First-principles data

r2SCAN meta-GGA gives CaMnF6 (R-3) a wavenumber of the strongest IR band of 593 cm-1, a maximum IR mode intensity of 1321 km/mol per formula unit, a volume-normalized sum of all IR mode intensities of 25.46 km/mol per Å³, a ratio of strongest-line to total infrared intensity (I_max/I_tot) of 47 % and a highest Γ-point phonon frequency without LO–TO splitting of 631 cm-1. r2SCAN meta-GGA gives Mn₃O₂F₄ (P4₂/mnm) a wavenumber of the strongest IR band of 352 cm-1, a maximum IR mode intensity of 829 km/mol per formula unit, a volume-normalized sum of all IR mode intensities of 33.52 km/mol per Å³, a ratio of strongest-line to total infrared intensity (I_max/I_tot) of 24 % and a highest Γ-point phonon frequency without LO–TO splitting of 677 cm-1.